Simulation summary

B11 TiAg (space group P4/nmm), K replacing Ti, 1 in every 16 substituted | GGA-PBEsol | substitution energy: 4.7 eV
Bi₄Ba₁₀O₃ (space group I4/mmm), Si_{Bi} (9-fold site), 1 of 8 replaced | HSE | substitution energy: 1.4 eV